DFT results

With r²SCAN+rVV10, we obtain for In2GaF5 [C2/c] a specific heat capacity at constant volume cV (T = 298 K) of 0.447 J/g·K.
With r²SCAN+U, we obtain for O'3-sodium manganese(III) oxide (remark: without LO-TO splitting) a maximum zone-center phonon frequency (no LO-TO splitting) of 597 cm⁻¹.
With DFT-r2SCAN, we obtain for CaAsP2 [P-1] an rms vibrational amplitude of calcium along a single axis at T = 0 K of 0.055 Å, an rms vibrational amplitude of arsenic along a single axis at T = 0 K of 0.043 Å and an rms vibrational amplitude of phosphorus along a single axis at T = 0 K of 0.051 Å.
With DFT-r2SCAN, we obtain for Ti2GeSi3 [C2221] (at 300 K) a median heat-carrier MFP of 77 nm, a median velocity of the phonons responsible for heat conduction of 4.0 km/s and a median τ of heat-carrying phonons of 15 ps.
With DFT-HSE06, we obtain for claudetite (arsenious oxide) [P21/c] an optical permittivity ε_opt of 3.67, a n of 1.92, a Δn of 0.117, a sub-bandgap reflectance of 0.099 and an electronic polarizability volume of 8.61 Å³ per formula unit. When it is measured, the refractive index is 1.92 (claudetite) and the size of the birefringence is 0.14 (claudetite, greatest minus least index).
Calculations on CsSmSiS4 [P212121] with r²SCAN and r²SCAN+rVV10 yield a maximum Pockels coefficient r_max of 0.67 pm/V, a maximum electro-optic figure of merit n³r of 5.88 pm/V and a maximum n³r/ε with ε along the applied field of 0.62 pm/V.
With DFT-r2SCAN, we obtain for SrZn(AsO4)(OH) [P212121] a largest longitudinal piezoelectric stress constant of 0.20 C m⁻², a maximum longitudinal piezoelectric strain coefficient of 2.7 pC/N, a largest piezoelectric shear constant d of 7.7 pC/N, a magnitude of the piezoelectric charge constant under hydrostatic pressure of 0.0 pC/N, a largest longitudinal piezoelectric voltage constant of 30.5 mV m/N and a largest squared electromechanical coupling coefficient for thickness vibration of 0.3 %.
Calculations on C2H6N4O4PRb [Fdd2] with r²SCAN+rVV10 and r²SCAN (remark: signs depend on the cell's orientation) yield a piezoelectric stress coefficient e15 of -0.08 C m⁻², a piezoelectric stress coefficient e24 of -0.06 C m⁻², a piezoelectric stress coefficient e31 of -0.01 C m⁻², a piezoelectric stress coefficient e32 of -0.08 C m⁻² and a piezoelectric stress coefficient e33 of -0.11 C m⁻².
Calculations on holes in AgNbO(SeO3)2 [Cmcm] with r²SCAN + spin-orbit coupling (remark: The holes are so heavy that they may hop rather than move in bands, which the calculation assumes) yield a maximum S²σ/τ at 300 K of 7.1 ×10¹⁰ W/(m K² s), a maximum S²σ/τ at 600 K of 6.9 ×10¹⁰ W/(m K² s) and a maximum S²σ/τ at 900 K of 5.5 ×10¹⁰ W/(m K² s).
With HSE06 + spin-orbit coupling, we obtain for holes in YSbS3 [P21/m] a largest ratio of power factor to scattering time at 300 K with a thermopower of at least 100 μV/K in magnitude of 4.5 ×10¹⁰ W/(m K² s).
Calculations on InWO4 [P21/c] with r²SCAN+U and HSE06 yield a band center of the strongest IR absorption of 539 cm⁻¹, an infrared intensity IIR of the strongest IR-active phonon of 1445 km/mol, a total IR intensity of 8181 km/mol and a highest infrared-active longitudinal optical mode frequency of 734 cm⁻¹.
Calculations on La6MnGe2S14 [P3] (at 300 K) with DFT-r2SCAN yield a frequency at 50% cumulative lattice thermal conductivity of 35 cm⁻¹ and a frequency at 90% cumulative lattice thermal conductivity of 65 cm⁻¹.
Calculations on electrons in the conduction band of MgHg2S3 [Cmc21] with HSE06 + spin-orbit coupling yield a maximum S²σ/τ at 300 K of 1.7 ×10¹⁰ W/(m K² s), a maximum S²σ/τ at 600 K of 4.6 ×10¹⁰ W/(m K² s) and a maximum S²σ/τ at 900 K of 8.2 ×10¹⁰ W/(m K² s).
Calculations on electrons in the conduction band of niobium(IV) oxide [C2/m] with r²SCAN + spin-orbit coupling (remark: The undoped crystal's own electrons and holes change the coefficient by 10 μV/K or more up to 10²⁰ per cm³ at 300 K, up to 10²¹ at 600 K and up to 10²¹ at 900 K, and the second set's often at heavier doping and lower temperature too. Those values hang on the overlap, and on giving electrons and holes the same relaxation time. r2SCAN can close a real gap. HSE06 gives these bands a gap of 0.33 eV) yield a thermoelectric power at 300 K and a carrier density of 1e+18 cm⁻³ of 0 μV K⁻¹, a thermoelectric power at 300 K and a carrier density of 1e+19 cm⁻³ of -3 μV K⁻¹, a thermoelectric power at 300 K and a carrier density of 1e+20 cm⁻³ of -36 μV K⁻¹ and a thermoelectric power at 300 K and a carrier density of 1e+21 cm⁻³ of -53 μV K⁻¹.
With DFT-r2SCAN, we obtain for melilite-type Gd2Be2GeO7 (at 300 K) a lattice thermal conductivity κL of 6.0 W m⁻¹ K⁻¹, an isotopically pure lattice thermal conductivity of 6.1 W m⁻¹ K⁻¹, a κph with boundary scattering for 100 nm grains of 3.3 W m⁻¹ K⁻¹, a lattice thermal diffusivity (D_lat) of 2.4 mm²/s, a constant-volume volumetric heat capacity ρc_v of 2.56 MJ/(m³ K) and an anharmonic linewidth/frequency (heat-capacity-weighted, %) of 1.9.
With DFT-r2SCAN, we obtain for Ca2MgAsP [Cmc21] a largest longitudinal piezoelectric stress constant of 0.26 C m⁻², a maximum longitudinal piezoelectric strain coefficient of 5.1 pC/N, a largest piezoelectric shear constant d of 10.3 pC/N, a magnitude of the piezoelectric charge constant under hydrostatic pressure of 1.1 pC/N, a largest longitudinal piezoelectric voltage constant of 39.1 mV m/N and a largest squared electromechanical coupling coefficient for thickness vibration of 0.6 %.
Calculations on TbCuB5O10 [Ibam] (at 600 K) with DFT-r2SCAN yield a phononic part of the thermal conductivity for heat flow along the crystallographic a axis of 1.4 W m⁻¹ K⁻¹, a b-direction phonon thermal conductivity kph of 2.9 W m⁻¹ K⁻¹ and a lattice thermal conductivity along the c axis of 5.2 W m⁻¹ K⁻¹.
Calculations on Ba3As2P [P-62m] (at 300 K) with r²SCAN+rVV10 yield a lattice contribution to the thermal conductivity along a within one grain of size 100 nm of 1.8 W m⁻¹ K⁻¹, an intragranular κ_lat along the b axis (grain size 100 nm) of 1.8 W m⁻¹ K⁻¹ and a single-grain lattice thermal conductivity κl (c axis, 100 nm grain) of 1.9 W m⁻¹ K⁻¹.
With HSE06 + spin-orbit coupling, we obtain for CdGaSbS [R3m] an equilibrium electron-hole pair density of the undoped crystal at 600 K of 1e+16 cm^-3 and an equilibrium electron-hole pair density of the undoped crystal at 900 K of 2e+17 cm^-3.
Calculations on Sc4Ir7Ge6 [Im-3m] with DFT-r2SCAN yield an average vibrational frequency of the scandium atoms of 181 cm⁻¹, an average vibrational frequency of the iridium atoms of 130 cm⁻¹ and an average vibrational frequency of the germanium atoms of 206 cm⁻¹.
With DFT-HSE06, we obtain for magnesium carbodiimide [R-3m] an optical permittivity ε_opt of 3.20, a n of 1.79, a Δn of 0.509, a sub-bandgap reflectance of 0.080 and an electronic polarizability volume of 4.39 Å³ per formula unit.
Calculations on Hg2CdS3 [Cc] with r²SCAN+rVV10 and r²SCAN (remark: signs depend on the cell's orientation) yield a piezoelectric coefficient d11 of 11.2 pC/N, a piezoelectric coefficient d12 of -11.6 pC/N, a piezoelectric coefficient d13 of 0.4 pC/N, a piezoelectric coefficient d15 of 15.3 pC/N, a piezoelectric coefficient d24 of 17.0 pC/N and a piezoelectric coefficient d26 of -20.9 pC/N.
With r²SCAN+rVV10, we obtain for iron monosulfide [Cmme] (at 300 K) a lattice thermal conductivity κL of 15 W m⁻¹ K⁻¹, an isotopically pure lattice thermal conductivity of 15 W m⁻¹ K⁻¹, a κph with boundary scattering for 100 nm grains of 8.6 W m⁻¹ K⁻¹, a lattice thermal diffusivity (D_lat) of 7.3 mm²/s, a constant-volume volumetric heat capacity ρc_v of 2.01 MJ/(m³ K) and an anharmonic linewidth/frequency (heat-capacity-weighted, %) of 0.82. When FeS (phase not stated) is measured, the thermal conductivity is 1.05 W/(m K).
With DFT-r2SCAN, we obtain for beta-calcium tetraborate a high-frequency edge of the phonon DOS of 1345 cm⁻¹, a highest longitudinal-optic mode frequency at the Brillouin zone centre of 1345 cm⁻¹, a ⟨ωph⟩ of 655 cm⁻¹, a ΘD from the first moment of the phonon DOS of 1257 K, a largest frequency gap in the phonon band structure of 0 cm⁻¹ and a vibrational zero-point energy of 121.9 meV per atom.
With DFT-r2SCAN, we obtain for BN [F-43m] a mass-specific heat capacity at 300 K of 0.649 J/g·K.
With DFT-r2SCAN, we obtain for CuRhGeS4 [Imma] a Fröhlich polaron constant α of conduction electrons of 0.239, an e⁻ polaron binding energy of 6.4 meV, a polaron-renormalized electron effective mass of 0.41 m_e, a Fröhlich coupling constant α for holes of 0.356, a polaron binding energy for holes of 9.5 meV and a polaron effective mass mp* (holes) of 0.75 m_e.
Calculations on Cs2PaF7 [C2/c] with DFT-r2SCAN yield a theoretical smallest valence-to-conduction band separation at the same k-point of 4.61 eV and a theoretical band gap including spin-orbit coupling of 4.34 eV.
Calculations on KP4N7 [Pnma] (at 600 K) with DFT-r2SCAN yield a frequency below which phonons contribute 50% of κL in 100 nm grains of 171 cm⁻¹ and a frequency below which phonons contribute 90% of κL in 100 nm grains of 492 cm⁻¹.
With DFT-r2SCAN, we obtain for CaN2 [I4/mmm] an E_form of -0.65 eV atom⁻¹.
With r²SCAN+rVV10 and r²SCAN, we obtain for BaZnOTe [P63mc] a Fröhlich polaron constant α of conduction electrons of 0.962, an e⁻ polaron binding energy of 29 meV, a polaron-renormalized electron effective mass of 0.23 m_e, a Fröhlich coupling constant α for holes of 1.58, a polaron binding energy for holes of 48 meV and a polaron effective mass mp* (holes) of 0.90 m_e.
Calculations on MgSnTeO6 [P321] (at 600 K) with DFT-r2SCAN yield a lattice thermal conductivity κL of 4.1 W m⁻¹ K⁻¹, an isotopically pure lattice thermal conductivity of 4.1 W m⁻¹ K⁻¹, a κph with boundary scattering for 100 nm grains of 3.0 W m⁻¹ K⁻¹, a lattice thermal diffusivity (D_lat) of 1.2 mm²/s, a constant-volume volumetric heat capacity ρc_v of 3.27 MJ/(m³ K) and an anharmonic linewidth/frequency (heat-capacity-weighted, %) of 2.4.
With HSE06 + spin-orbit coupling, we obtain for p-type carriers in Sr2ZrO4 [Pbam] a maximum S²σ/τ at 300 K of 11 ×10¹⁰ W/(m K² s), a maximum S²σ/τ at 600 K of 19 ×10¹⁰ W/(m K² s) and a maximum S²σ/τ at 900 K of 24 ×10¹⁰ W/(m K² s).